Computed values

[the Wannier-Mott model (on r²SCAN's masses and permittivity)] Sr3Ga2Se6 in C2/c: Wannier–Mott exciton Rydberg energy Ry* = 0.149 eV, Wannier-Mott exciton radius = 8.7 angstrom